First-principles data

[rev-vdW-DF2] step HI* → H* + I* on the Si-terminated CoSi2(111) surface with an I precoverage of 7.2 nm⁻², supercell area of 1.12 nm² (remark: this method missed its lab check on clean surfaces' barriers): Ea from the adsorbed reactant = 0.09 eV, activation barrier for the back reaction starting from separately adsorbed products = 0.63 eV, ETS − E(gas-phase reactant) = -0.32 eV
[PBEsol on rescaled r2SCAN geometries] hexagonal Ru (ruthenium) [P6_3/mmc, No. 194], defect pair of aluminum and off-center fluorine, each replacing one ruthenium atom,, cell with 96 lattice sites, actual separation 3.19 Å, nominal site separation 2.65 Å, no bridging host atom, F 3-fold coordinated to Ru (remark: the same calculation in r2SCAN missed its lab check on indium's pairs in Cu and Ag; may include binding to the vacancy beside F; the interaction reaches far, so further shells and periodic images may matter): Eb (positive if bound) = 0.268 eV
[HSE06-D3(BJ)//r2SCAN+rVV10] H-terminated Ge(100)-(2×1) (one H per dimer atom), etch step (*Ge)2Ge(OH)2 + HF(g) → (*Ge)GeF(OH)2 + *GeH (HF breaking the Ge-Ge back bond; once the site has reacted with 1 H2O), cell area 1.28 nm² (remark: its k-points omit Γ, so the gap may be too wide): calculated Eg of the thin slab before reaction, surface states included = 1.81 eV, slab HOMO energy vs. vacuum before the reaction step = -5.14 eV, LUMO level of the slab before the etch step (E_vac = 0) = -3.34 eV, calculated HOMO–LUMO gap of the thin slab at the transition state, including surface states = 1.76 eV, calculated electronic band gap of the product-adsorbed thin slab, with surface states included = 1.85 eV
[hybrid DFT (HSE06)] AlN, O_N–O_N pair, charge +1, spin 1/2, about Cs symmetry, nucleus: N with 4 Al at 1.88 to 1.89 Å, 1.88 Å from the atom with the most spin (remark: this charge is never the stable one): smallest-magnitude principal value of the ¹⁴N hyperfine tensor = 25.2 MHz, nitrogen-14 hyperfine interaction tensor eigenvalue with the middle absolute value = 25.5 MHz, ¹⁴N hyperfine A-tensor eigenvalue with the largest absolute value = 31.0 MHz, core polarisation term of the ¹⁴N isotropic HFCC = -1.25 MHz